Simulation summary

crystal & symmetry & case & theory & result \\
\hline
(CO2)(TeF6) & R-3 & (11-20) surface plane & r2SCAN+rVV10 & surface energy γ 0.09 J m⁻² \\
Mg3Ge2Te2 & P-3m1 & - & hybrid DFT (HSE06) & theoretical band gap 0.24 eV \\